Simulation summary

- O vacancy with added 2 H near the interface of SiO2 on the polar faces of 4H-SiC, 5.0 Å into the amorphous SiO2 from interface 1, the Si face, (0001), of 4H-SiC against SiO2: hybrid DFT (HSE06) (remark: one site in one model; not checked against measurements) ΔEr for passivation at EF = (Ec + Ev)/2 of 4H-SiC (atoms exchanged with H2 molecules, negative = exothermic) -1.47 eV